{"compound": "tetragonal MgBeSi₂As₄", "space_group": "I4̄, No. 82", "system": "Sb substituting for Si (site 2 of 2), 1 out of 16", "method": "HSE06 hybrid DFT", "remark": "doubtful: it includes the strain energy of another functional's geometry", "energy of substitution [eV]": 1.46}
{"compound": "monoclinic Sn₃Ge₃Si", "space_group": "Cm, No. 8", "system": "neutral antisite Ge on the Si sublattice (site 1 of 2), 42-atom simulation cell, with respect to the elemental phases", "method": "r2SCAN meta-GGA", "formation energy E_f [eV]": -0.20}
{"compound": "cubic Ta₆AlGe", "space_group": "Pm3̄, No. 200", "system": "In substituting for Ge, 1 out of 4", "method": "DFT (PBEsol)", "energy of substitution [eV]": 1.14}
{"compound": "tetragonal La₂BiTe(110)", "space_group": "I4₁/amd, No. 141", "system": "slab thickness = 9.2 Å", "method": "DFT-LDA", "work function [eV]": 3.41}
{"compound": "orthorhombic PbSnS₂(010)", "space_group": "Pmmn, No. 59", "system": "slab thickness = 5.8 Å", "method": "HSE06 hybrid DFT", "calculated direct gap Eg,dir [eV]": 1.950}
{"compound": "tetragonal Ta₂MoO₆(001)", "space_group": "P4₂/mnm, No. 136", "system": "slab thickness = 8.5 Å", "method": "DFT (PBEsol)", "work function [eV]": 3.92}
{"compound": "trigonal ZrSnS₃Se", "space_group": "P3m1, No. 156", "system": "Pb substituting for Sn (site 1 of 2), 1 out of 6", "method": "r2SCAN meta-GGA", "remark": "doubtful: it includes the strain energy of another functional's geometry", "energy of substitution [eV]": 1.26}
{"compound": "tetragonal ordered Cd₀.₂₅Hg₀.₇₅Te", "space_group": "P4̄m2, No. 115", "system": "Ga substituting for Hg (site 2 of 2), 1 out of 12", "method": "DFT (PBEsol)", "energy of substitution [eV]": 0.19}
{"compound": "tetragonal NbPd₆Cu", "space_group": "P4/mmm, No. 123", "method": "HSE03", "DOS within ~0.4 eV of EF [states/eV per atom]": 0.549}
{"compound": "Ca2SiO4", "space_group": "C2/c", "system": "(001) surface, 14.9 Å film", "method": "DFT (PBEsol)", "electron affinity (EA) [eV]": 2.46}
{"compound": "TiAg3Zn12", "space_group": "P4/mmm", "system": "Al substituting for Zn (site 2 of 5), 8.33% Al", "method": "r2SCAN meta-GGA", "DOS within ~0.4 eV of EF [states/eV per atom]": 0.356}
{"compound": "tetragonal CaCo₂Sn₂(101)", "space_group": "I4/mmm, No. 139", "system": "slab thickness = 11.7 Å", "method": "DFT (PBEsol)", "DOS within ~0.2 eV of EF [states/eV per atom]": 0.923}
{"compound": "orthorhombic W₂Co₂Cu₃Ni", "space_group": "Fmmm, No. 69", "method": "DFT (PBEsol)", "calculated energy band gap [eV]": 0.00}
{"compound": "KFeFCl2", "space_group": "P4/mmm", "method": "HSE12", "remark": "doubtful", "calculated width of the largest electronic gap close to EF [eV]": 5.076}
{"compound": "YHf2Rh3", "space_group": "P4/mmm", "method": "r2SCAN+SOC", "DOS within ~0.4 eV of EF [states/eV per atom]": 0.665}
{"compound": "wurtz-stannite Cu₂ZnSiS₄", "system": "Sb substituting for Si, 1 out of 4", "method": "MACE-MPA-0 (machine-learned potential)", "energy of substitution [eV]": 2.17}
{"compound": "triclinic Cd₄HgS₂Se₃", "space_group": "P1, No. 1", "system": "neutral vacancy on the Se sublattice (site 2 of 3), 30-atom simulation cell, with respect to the elemental phases", "method": "r2SCAN+D4+SOC", "remark": "doubtful: it includes the strain energy of another functional's geometry", "formation energy E_f [eV]": 2.44}
{"compound": "monoclinic AuCu₇Sn₈", "space_group": "P2/m, No. 10", "system": "In substituting for Sn (site 3 of 3), 1 out of 16", "method": "SOGGA", "DOS within ~0.4 eV of EF [states/eV per atom]": 0.330}
{"compound": "monoclinic Si₅C", "space_group": "Cm, No. 8", "system": "Sb substituting for Si (site 5 of 10), x_Sb = 10%", "method": "GFN1-xTB (tight binding)", "DOS within ~0.4 eV of EF [states/eV per atom]": 0.266}
{"compound": "orthorhombic Ta₂Ti₃C₅(010)", "space_group": "Immm, No. 71", "system": "slab thickness = 8.7 Å", "method": "DFT (PBEsol)", "surface energy γ [J/m²]": 1.83}
{"compound": "hexagonal Hf₅Ge₃", "space_group": "P6₃/mcm, No. 193", "system": "Sc substituting for Hf (8-fold site), 1 out of 20", "method": "DFT (PBEsol)", "DOS within ~0.4 eV of EF [states/eV per atom]": 0.505}
{"compound": "orthorhombic AgHS", "space_group": "Aem2, No. 39", "system": "nanosheet, 2L", "method": "MGGAC", "ionization potential (IP) [eV]": 5.72}
{"compound": "monoclinic CaCrF₅", "space_group": "C2/c, No. 15", "system": "In substituting for Ca, 1 out of 4", "method": "r2SCAN meta-GGA", "remark": "doubtful", "energy of substitution [eV]": 6.11}
{"compound": "triclinic CoBiAsO₅", "space_group": "P1̄, No. 2", "method": "SCAN+rVV10", "calculated width of the largest electronic gap close to EF [eV]": 1.860, "calculated energy separation between the highest filled and lowest empty states [eV]": 1.860}